| formula | space group | system | functional | remark | result |
|---|---|---|---|---|---|
| 2H-AlN | - | nitrogen-site vacancy complexed with a boron dopant on an aluminum site, charge 0, spin 1/2, about Cs symmetry, nucleus: B with 3 N at 1.60 to 1.62 Å, part of the defect and with the most spin | DD-PBE0 on HSE06 geometries | - | a<sub>iso</sub>(¹¹B) 203 MHz; A<sub>dip</sub>(¹¹B) (A∥ = A<sub>iso</sub> + 2A_dip) 30.6 MHz; ¹¹B nuclear quadrupole coupling eQV_zz/h -0.14 MHz; integrated spin magnetization in the atom's Voronoi volume 0.520 electrons |
| BN | F-43m | S on N's site next to interstitial H, charge +1, spin 1/2, about Cs symmetry, nucleus: B with 1 H at 1.34 Å, 2 N at 1.46 Å and 1 S at 1.72 Å, with the most spin | DD-PBE0 on HSE06 geometries | this charge is never the stable one | a<sub>iso</sub>(¹¹B) 51.7 MHz; A<sub>dip</sub>(¹¹B) (A∥ = A<sub>iso</sub> + 2A_dip) 44.2 MHz; ¹¹B nuclear quadrupole coupling eQV_zz/h 1.09 MHz; integrated spin magnetization in the atom's Voronoi volume 0.387 electrons |
| cubic diamond (C) | - | substitutional boron complexed with substitutional aluminum, charge +1, spin 1/2, about Cs symmetry, nucleus: B with 3 C at 1.53 Å and 1 Al at 1.92 Å, part of the defect, 3.13 Å from the atom with the most spin | r²SCAN on HSE06 geometries | probably depends on the cell's size; in a test radical the isotropic part was over 25% off the all-electron value | a<sub>iso</sub>(¹¹B) -2.25 MHz; A<sub>dip</sub>(¹¹B) (A∥ = A<sub>iso</sub> + 2A_dip) 0.85 MHz |
| 4H-CSi | - | boron dopant on a silicon site complexed with an aluminum dopant on a silicon site, 4H polytype, charge -1, spin 1/2, on the hexagonal site of Si and the quasi-cubic site of Si, about Cs symmetry, nucleus: B with 3 C at 1.60 to 1.66 Å, part of the defect, 2.5 Å from the atom with the most spin | DFT-HSE06 | in a test radical the isotropic part was over 25% off the all-electron value | a<sub>iso</sub>(¹¹B) -1.38 MHz; A<sub>dip</sub>(¹¹B) (A∥ = A<sub>iso</sub> + 2A_dip) 0.76 MHz |
| rock salt MgO | - | boron dopant on a magnesium site complexed with a boron dopant on a magnesium site, charge -1, spin 1/2, about C2v symmetry, nucleus: B with 2 O at 1.44 to 1.50 Å, 1 B at 1.55 Å and 1 Mg at 2.39 Å, part of the defect and with the most spin, mean of 2 alike | r²SCAN on HSE06 geometries | in a test radical the isotropic part was over 25% off the all-electron value | a<sub>iso</sub>(¹¹B) 23.7 MHz; A<sub>dip</sub>(¹¹B) (A∥ = A<sub>iso</sub> + 2A_dip) 28.5 MHz |
| HfO<sub>4</sub>Si | I4<sub>1</sub>/amd | hydrogen interstitial complexed with a boron dopant on a silicon site, charge -1, spin 1/2, about C1 symmetry, nucleus: B with 3 O at 1.44 to 1.48 Å, part of the defect and with the most spin | DD-PBE0 on HSE06 geometries | this charge is never the stable one | a<sub>iso</sub>(¹¹B) 224 MHz; A<sub>dip</sub>(¹¹B) (A∥ = A<sub>iso</sub> + 2A_dip) 29.4 MHz; ¹¹B nuclear quadrupole coupling eQV_zz/h -0.54 MHz; integrated spin magnetization in the atom's Voronoi volume 0.438 electrons |